Simulation summary

compound	space group	system	functional	vacuum work function [eV]
half-Heusler LuPtSb(1 0 0) slab	#216	-	r²SCAN	3.83
B2 PdIn(2 1 1) slab	-	-	GGA-PBEsol	4.52
hexagonal MgCu2Sn(10-13) slab	#194	-	r²SCAN	4.04
Au2Al3	P-3m1	(12-32) surface	r2SCAN+rVV10	4.44
trigonal CuIrTe2(10-13) slab	#164	-	GGA-PBEsol	4.57
tetragonal Sc4Ru2ZnAl(1 1 0) slab	#123	-	r²SCAN	3.42
O3-NaTiO2(0001) slab	-	-	r²SCAN	2.85
hexagonal Ta5N6(0001) slab	#193	-	r²SCAN	3.80
tetragonal SmNi2P2(1 0 2) slab	#139	treated as non-magnetic	r²SCAN	4.13
orthorhombic Ta10Ga5GeC2(0 1 0) slab	#38	-	r²SCAN	4.77
Os2TiAl	Fm-3m	(110) surface	r²SCAN	4.83
trigonal Pd2Hg(10-11) slab	#164	-	r2SCAN+rVV10	4.56
cubic TaNb6Al(2 0 1) slab	#200	-	r²SCAN	4.15
rhombohedral SbPo2Te2(12-35) slab	#166	-	r2SCAN+rVV10	4.51
tetragonal BaAu2Ga2(0 0 1) slab	#139	-	r2SCAN+rVV10	1.87
Cr23C6-type Fe23B6	Fm-3m	(111) surface	r²SCAN	4.08
hexagonal indium(II) telluride(10-10) slab	#194	-	r2SCAN+rVV10	4.66
Au2Bi3	P63/mmc	(10-14) surface	r2SCAN+rVV10	4.39
HfTa2Sb	P42/mmc	(211) surface	r2SCAN+rVV10	3.77
K2Na5F	P-3m1	(01-13) surface	r²SCAN	2.46
TaV2P	Cmcm	(131) surface	r²SCAN	4.03
omeiite (OsAs2)	Pnnm	(101) surface	r²SCAN	4.97
rhombohedral TiW3(11-26) slab	#166	-	r²SCAN	3.92
orthorhombic Pt2TiO6(3 1 0) slab	#34	-	r²SCAN	6.65